First-principles data

* InGaZnO4 (amorphous, low density, 4.75 g/cm³), In atom (with a share of the trapped electrons; neighbours O at 2.11, 2.15, 2.20 and 2.24 Å; nearest metal Ga at 2.88 Å; 1.74 Å from the defect) at an O vacancy (charge 0; the missing O was bonded to 2 In and 1 Ga; nearest metals Ga at 1.4 Å, In at 1.7 Å, In at 2.3 Å, Ga at 3.3 Å and Zn at 3.8 Å): r2SCAN meta-GGA (remark: a learned potential made the glass) sphere-projected s population difference for the same atom (defective minus defect-free) 0.07